First-principles data

When InBi (space group Cmce) is calculated with r2SCAN+rVV10, the E$_{form}$ is 0.04 eV/atom.